Calculations on tetragonal Mg$_3$Zr in P4/mmm with r2SCAN yield an average Bader volume of Mg of 16.4 Å³ and an average Bader volume of Zr of 39.7 Å³.

With r2SCAN, we obtain for tetragonal CuIr$_6$Ru in P4/mmm an average Bader volume of Ru of 12.2 Å³, an average Bader volume of Ir of 14.9 Å³ and an average Bader volume of Cu of 9.6 Å³.

Calculations on CaYPd2 in P4/mmm with r2SCAN yield an average Bader volume of Ca of 13.1 Å³, an average Bader volume of Y of 15.9 Å³ and an average Bader volume of Pd of 28.1 Å³.

Calculations on tetragonal AlHf$_2$ in I4/mcm with r2SCAN yield an average Bader volume of Hf of 19.6 Å³ and an average Bader volume of Al of 21.5 Å³.